{"formula": "Si2As2O", "sg": "Cmc21", "xc": "revPBE", "remark": "doubtful: it includes the strain energy of another functional's geometry", "formation energy from the elements [eV per atom]": -0.64}